Calculated properties

hexagonal Pt₂H (P6̄m2) / r2SCAN with spin-orbit coupling / r2SCAN mean spin splitting at EF 60 meV
hexagonal AlPtY (P6̄2m) / r²SCAN / mean atomic volume 19.7 Å³ per atom